DFT results

half-monolayer (2×1) phase of O in triply coordinated sites on Mo(110), F atom (bonded to C; one of 6 alike) of intact adsorbed hexafluoroacetylacetone (enol), coverage 0.89 per nm²
functional: RPBE ΔSCF on r²SCAN+rVV10 geometries
remark: not checked against measurements; at best metastable, as a reacted form is lower
core-level F 1s binding-energy shift (relative to F bonded to C in gaseous Hhfac, a mean over 6 such atoms, after adding the adsorbate-free surface's work function): -1.97 eV

gas-phase oxidative-addition pathway from CoH(PF$_{3}$)$_{3}$ + CH$_{4}$ to CoH$_{2}$(CH$_{3}$)(PF$_{3}$)$_{3}$
functional: transition-state theory with Eckart tunneling on PW6B95-D3(BJ)//ωB97X-D3(BJ)
remark: the same calculation in ωB97M-V missed its lab check on rates; may be far slower at low pressure
common logarithm of the high-pressure limiting rate coefficient in cm³ molecule⁻¹ s⁻¹ at 100 °C: -21.3
common logarithm of the high-pressure limiting rate coefficient in cm³ molecule⁻¹ s⁻¹ at 200 °C: -19.6
common logarithm of the high-pressure limiting rate coefficient in cm³ molecule⁻¹ s⁻¹ at 300 °C: -18.5
common logarithm of the high-pressure limiting rate coefficient in cm³ molecule⁻¹ s⁻¹ at 400 °C: -17.6

(2×1)-reconstructed Si(100) surface with one Si–OH and one Si–H per dimer, all Si–OH on the same side of the row, F atom (bonded to Ta; F-Ta 1.90 Å; one of 4 alike) of intact adsorbed TaF5, coverage 0.85 per nm²
functional: PBEsol ΔSCF on r²SCAN+rVV10 geometries
remark: its lab check passed, but had no case like this; the surface is metastable, as it has a lower form
BE(F 1s) relative to E$_{vac}$ of the surface prior to adsorption (single-line experimental calibration): 689.78 eV

pristine Ru(0001), band of the symmetric W-F stretch of F bonded to W (one mode per cell) at the reacting site after the step WF5* → WF4* + F* (earlier: WF6 dissociates at its bond to F), 1.0 nm² cell
functional: rev-vdW-DF2
remark: such values missed their lab check in r2SCAN+rVV10; the product may have lower forms
band position (harmonic approximation): 670 cm^-1

single Mo adatom on the Al(111) surface whose outermost layer is one-quarter In
functional: r²SCAN+rVV10
remark: not checked against measurements; the adatom is metastable, as it's lower once it enters or rearranges the surface; functionals disagree on its spin; the added element's arrangement is assumed
E$_{a}$ for hopping along the fast-diffusion direction: 0.726 eV
energy barrier for the exchange mechanism with a surface atom: 0.732 eV

gas-phase dissociative electron attachment e⁻ + Cu(OH)(iPr-amd) → Cu(iPr-amd)⁻ (rearranged) + OH, iPr-amd: N,N'-diisopropylacetamidinato
functional: r²SCAN-D4//ωB97X-D3(BJ)
remark: not checked against measurements; the double hybrid and the other functionals disagree
thermochemical threshold E$_{th}$(0 K): 2.48 eV

gaseous Cu4Ni2(dmae)4(acac)2(OH)2Cl4, from the crystal with space group P21/c, 2 formula units per primitive cell
functional: rev-vdW-DF2
mean Cu···Cu distance of bridged pairs: 2.901 Å

free-standing Hf$_{0.5}$Zr$_{0.5}$O$_{2}$ slab (parent phase: monoclinic P21/c, orientation: (110), cation layers: 8), Hf and Zr in alternate planes, with 1 NH3 taken up on each face per 38 Å² cell
functional: r²SCAN+rVV10
remark: not checked against measurements
surface energy σ (mean of both faces, relative to the crystal and free NH3 at 0 K): 1.14 J m⁻²
E$_{rel}$ w.r.t. monoclinic P21/c bulk and NH$_{3}$(g) at 0 K: 339.9 meV per cation
ΔE$_{bulk}$ of the parent phase relative to the m-phase (P21/c): 0.4 meV per cation
adsorption energy per NH$_{3}$ relative to the bare film (negative if favorable): -1.586 eV